First-principles data

Task: estimate the HSEsol result for Cu₂Co(112̄0) (space group #187) (4.9 Å thick film) (remark: doubtful: it includes the strain energy of another functional's geometry).
Answer: surface formation energy 1.87 J/m^2

Task: estimate the HSE06 hybrid DFT result for CuPt₃Mn(110) (space group #63) (7.6 Å thick film) (remark: not the ground state; doubtful: it includes the strain energy of another functional's geometry).
Answer: surface formation energy 1.96 J/m^2

Task: estimate the r2SCAN+SOC result for the (10-11) surface of Sn3As2S6 (space group P-3) (13.2 Å film) (remark: doubtful: it includes the strain energy of another functional's geometry).
Answer: surface formation energy 0.03 J/m^2

Task: estimate the MS2 result for Sc₄YN₅(100) (space group #87) (14.4 Å thick film) (remark: doubtful: it includes the strain energy of another functional's geometry).
Answer: surface formation energy 1.81 J/m^2

Q: What does r2SCAN+SOC give for ordered GeS₀.₄Se₀.₄Te₀.₂(112̄0) (space group #160) (3.9 Å thick film) (remark: doubtful: it includes the strain energy of another functional's geometry)?
A: The surface formation energy is 0.16 J/m^2.

Q: What does PBEsol+SOC give for V₂Y₂O₇(110) (space group #12) (5.3 Å thick film) (remark: doubtful: it includes the strain energy of another functional's geometry)?
A: The surface formation energy is 1.06 J/m^2.

Q: What does PET-OMAD-S (machine-learned potential) give for Al₅Ni₃Pt₂(101) (space group #123) (8.7 Å thick film)?
A: The surface formation energy is 2.06 J/m^2.

Task: estimate the HISS result for Al₃ZnSc₂(101̄0) (space group #194) (9.2 Å thick film) (remark: doubtful: it includes the strain energy of another functional's geometry).
Answer: surface formation energy 1.43 J/m^2

Task: estimate the MACE-MPA-0 (machine-learned potential) result for the (010) surface of La2FeGe4 (space group Amm2) (8.7 Å film).
Answer: surface formation energy 1.09 J/m^2

Q: What does PET-MAD-S 1.6 (machine-learned potential) give for InCaF₆(001) (space group #225) (12.9 Å thick film)?
A: The surface formation energy is 0.36 J/m^2.

Task: estimate the r2SCAN+rVV10 result for NiRh₈(110) (space group #139) (5.6 Å thick film).
Answer: surface formation energy 2.89 J/m^2

Task: estimate the EAM (force field) result for AlAuTi(100) (space group #107) (8.8 Å thick film).
Answer: surface formation energy 1.16 J/m^2

Q: What does r2SCAN meta-GGA give for LaCaAsSe(112̄0) (space group #160) (6.4 Å thick film)?
A: The surface formation energy is 1.11 J/m^2.

Q: What does HSEsol give for NbZr₄N₄(100) (space group #87) (10.6 Å thick film) (remark: doubtful: it includes the strain energy of another functional's geometry)?
A: The surface formation energy is 2.37 J/m^2.

Q: What does HSEsol give for Be₂MgSe₃(010) (space group #9) (11.5 Å thick film) (remark: doubtful: it includes the strain energy of another functional's geometry)?
A: The surface formation energy is 0.54 J/m^2.

Task: estimate the HSE06 hybrid DFT result for a (110) slab of Sn (tin) (space group #205) (4.2 Å thick film) (remark: doubtful: it includes the strain energy of another functional's geometry).
Answer: surface formation energy 0.41 J/m^2
When Sn (I41/amd) is measured, the mean surface energy is 0.68 J/m² (solid at melting point).

Task: estimate the HSE06 hybrid DFT result for the (101) surface of Ta2Al (space group I4/mcm) (5.9 Å film) (remark: doubtful: it includes the strain energy of another functional's geometry).
Answer: surface formation energy 2.55 J/m^2

Q: What does PBEsol+D3(BJ) give for BiCuCa(010) (space group #62) (4.6 Å thick film) (remark: doubtful: it includes the strain energy of another functional's geometry)?
A: The surface formation energy is 1.27 J/m^2.

Task: estimate the TM result for Ga₂BaGe₂(101̄1) (space group #164) (10.0 Å thick film) (remark: doubtful: it includes the strain energy of another functional's geometry).
Answer: surface formation energy 0.44 J/m^2

Q: What does DFT (PBEsol) give for a (010) slab of Fe₂C (diiron carbide) (space group #57) (7.3 Å thick film)?
A: The surface formation energy is 3.38 J/m^2.

Task: estimate the r2SCAN meta-GGA result for Li₂Ba₂SbBi(112̄0) (space group #187) (9.8 Å thick film).
Answer: surface formation energy 0.65 J/m^2

Task: estimate the MACE-MPA-0 (machine-learned potential) result for V₅Si(010) (space group #65) (18.3 Å thick film).
Answer: surface formation energy 2.86 J/m^2

Q: What does HISS give for MnWTa₂(110) (space group #225) (11.1 Å thick film) (remark: doubtful: it includes the strain energy of another functional's geometry)?
A: The surface formation energy is 1.85 J/m^2.

Task: estimate the DFT (PBEsol) result for the (11-20) surface of Mg4Au3Cu (space group R-3m) (6.8 Å film).
Answer: surface formation energy 1.00 J/m^2

Q: What does DFT (PBEsol) give for a (110) slab of cotunnite (lead(II) chloride) (space group #62) (7.2 Å thick film)?
A: The surface formation energy is 0.24 J/m^2.

Task: estimate the SCAN+rVV10 result for AlY₈(100) (space group #139) (10.4 Å thick film) (remark: doubtful: it includes the strain energy of another functional's geometry).
Answer: surface formation energy 1.17 J/m^2

Q: What does DFT-LDA give for NiSrSi(001) (space group #198) (9.4 Å thick film) (remark: doubtful: it includes the strain energy of another functional's geometry)?
A: The surface formation energy is 1.48 J/m^2.

Task: estimate the r2SCAN+rVV10 result for RhCrTi₂(110) (space group #123) (10.6 Å thick film).
Answer: surface formation energy 2.33 J/m^2

Q: What does PET-OMat-S (machine-learned potential) give for the (10-10) surface of Sc6RuGa2 (space group P-62m) (13.2 Å film)?
A: The surface formation energy is 1.07 J/m^2.

Task: estimate the HSE06 hybrid DFT result for Al₂NiIr₂Ru₃(110) (space group #123) (5.8 Å thick film) (remark: doubtful: it includes the strain energy of another functional's geometry).
Answer: surface formation energy 2.86 J/m^2

Q: What does DFT (PBEsol) give for Pt₂Co(110) (space group #141) (4.0 Å thick film)?
A: The surface formation energy is 2.43 J/m^2.

Task: estimate the HSEsol+SOC result for GaBiTeO₆(112̄0) (space group #149) (5.2 Å thick film) (remark: doubtful: it includes the strain energy of another functional's geometry).
Answer: surface formation energy 1.07 J/m^2